Q: What does r²SCAN give for CsCl-type RhBe?
A: The CIELAB lightness is 82, the a* value is 7, the CIE 1976 b* coordinate is 24 and the C* (CIELAB color) is 25.

Task: estimate the r²SCAN result for Ta3Ge2 (No. 127).
Answer: CIELAB lightness 79, a* value 1, CIE 1976 b* coordinate 7 and C* (CIELAB color) 7

Q: What does r²SCAN give for Ca5Pd4Pt (No. 123)?
A: The CIELAB lightness is 86, the a* value is 1, the CIE 1976 b* coordinate is 16 and the C* (CIELAB color) is 16.

Q: What does r²SCAN give for PdCuAl3 (No. 156)?
A: The CIELAB lightness is 77, the a* value is -4, the CIE 1976 b* coordinate is 0.00 and the C* (CIELAB color) is 4.

Q: What does r²SCAN give for CrMn2Zn (No. 123)?
A: The CIELAB lightness is 73, the a* value is 2, the CIE 1976 b* coordinate is 6 and the C* (CIELAB color) is 6.

Q: What does r²SCAN give for Ca2IrGa6 (No. 12)?
A: The CIELAB lightness is 82, the a* value is 0.00, the CIE 1976 b* coordinate is 4 and the C* (CIELAB color) is 4.

Task: estimate the r²SCAN result for Mg2Pd2Zn (No. 71).
Answer: CIELAB lightness 81, a* value -1, CIE 1976 b* coordinate 3 and C* (CIELAB color) 3

Q: What does r²SCAN give for BaLaIn2 (No. 123)?
A: The CIELAB lightness is 84, the a* value is -3, the CIE 1976 b* coordinate is 7 and the C* (CIELAB color) is 7.